Compound, Symmetry, Functional, Result
InAg4La, F-43m, DFT (r2SCAN), stiffness coefficient c11 117 GPa; stiffness coefficient c12 65.8 GPa; stiffness coefficient c44 40.7 GPa
VGaMg2O6, R3, DFT (r2SCAN), stiffness coefficient c11 260 GPa; stiffness coefficient c12 99.8 GPa; stiffness coefficient c13 22.1 GPa; stiffness coefficient c33 172 GPa; stiffness coefficient c44 28.1 GPa; stiffness coefficient c14 40.1 GPa